Calculated properties

At the HISS level, a slab model of the (100) surface of Co3Ru2 (parent-cubic {211} orientation, thickness of about 11 Å, with replacement of the outermost ruthenium by copper) shows a density of states N(E) averaged over approximately E_F ± 0.2 eV of 0.326 states/eV per atom, a spin polarization around the Fermi energy of -29.24 % and a highest spin moment of any atom of 2.296 μ_B. At the HSE06 hybrid DFT level, a neutral Nb monovacancy (V_Nb) in RuNb3 (Pm-3n) (32-atom host supercell) shows a density of states N(E) averaged over approximately E_F ± 0.4 eV of 0.608 states/eV per atom. According to r2SCAN+SOC, a neutral Rh monovacancy (V_Rh) (4-fold site) in Ga4AuRh3La2 (P-4m2) (30-site supercell, all Δμ = 0 relative to the elemental phases) (remark: doubtful: it includes the strain energy of another functional's geometry) has a formation energy of 1.1 eV. At the DFT (PBEsol) level, SnCdNaKS4 (I-4) shows an effective mass of electrons of 0.28 m0. At the SG4 level, the (11-20) ZnV2N surface (R-3m) (8.6 Å slab) shows a theoretical energy band gap of 0.0 eV. According to DFT (PBEsol), Cu2Sb-type MnAlGe (P4/nmm) has a density of states N(E) averaged over approximately E_F ± 0.4 eV of 0.557 states/eV per atom, a spin polarization around the Fermi energy of -38.93 % and a highest spin moment of any atom of 1.819 μ_B. Experimentally, it has an ordered moment of 1.7 μB (Cu2Sb type, for Mn, M(I) site). At the DFT (PBEsol) level, the (010) surface of ScHfGe4 (Amm2) (11.4 Å film) shows a surface formation energy of 1.7 J m-2. According to r2SCAN+D3(BJ), MoVS3Se (Pm) has an a-axis lattice constant of 5.562 angstrom, a unit-cell edge length b of 3.202 angstrom, a lattice constant c of 12.26 angstrom, a ρ of 4.898 g/cm³, an average nearest-neighbor distance of 2.375 angstrom and a β (conventional cell) of 90.62 °.